r2SCAN+rVV10 run on Ca2Sn2As3P (C2), (22-1) surface (remark: perhaps lowered by a distortion) finished: γ_surf = 0.66 J/m^2